DFT (PBEsol) run on CaRh₂GaGe (space group P4/nmm) finished: bulk modulus K = 126 GPa
DFT (LDA) run on Al₅NAs₃Sb (space group Cm), tellurium atom occupying an arsenic lattice site (TeAs) (site 1 of 3), on 1 of 18 sublattice sites (remark: doubtful: it includes the strain energy of another functional's geometry) finished: substitutional energy = 0.56 eV
DFT (r2SCAN) run on Ni₈Al (space group I4/mmm), neutral nitrogen interstitial (Nᵢ), 27-atom simulation cell finished: maximum host-atom displacement Δr_max = 0.154 Å
MS-B86bl run on HfCr₂Al₅ (space group C2/m) finished: density of states N(E) averaged over approximately EF ± 0.4 eV = 0.606 states/eV per atom